With r2SCAN+rVV10, we obtain for Nb in place of Li at the 180° domain wall on (11-20) in R3c LiTaO3 (the Y wall, charge +4, defect at (0.25, 0.25, 0.25) of the non-polar parent's rhombohedral cell, one defect per 81 Å² of wall) a d_min(Nb) at the lowest-energy domain-wall site of 1.90 Å, a Nb Bader charge at the energetically favored wall site of 2.85 e, a shortest niobium bond in the energetically preferred domain of 1.90 Å and an AIM charge of Nb (Bader partitioning) in the domain of lowest energy of 2.86 e.